Simulation summary

crystal; case; theory; remark; areal density of contacts between oxygen in the film and boron in the electrode [per nm²]; minimum O(film)–B(electrode) interatomic distance d_min [angstrom]; mean contact distance d(O_film–B_electrode) [angstrom]; areal density of contacts between zirconium in the film and boron in the electrode [per nm²]; minimum Zr(film)–B(electrode) interatomic distance d_min [angstrom]; mean contact distance d(Zr_film–B_electrode) [angstrom]
a shorted capacitor of polar (Pca21) ZrO2 (001) between B-ended TiB2(0001) electrodes; 8 cation planes thick, AlB2-type TiB2 strained to fit the film, abrupt single-domain model, polarization counted from cubic fluorite, at the interface that the polarization points toward; r2SCAN+rVV10; "not checked against measurements; the film reconstructed here"; 5.0; 1.52; 1.52; 30.0; 2.50; 2.72